Calculated properties

We ran MS1 on NbCrBa2S4O2 (#139) (remark: not the ground state; doubtful: the cell and its end members may not have kept one structure) and found that its energy of mixing ΔE_mix (reference states: Ba2CrNbO6 and Ba2CrNbS6, both in space group Fm-3m) is 35.22 meV atom⁻¹.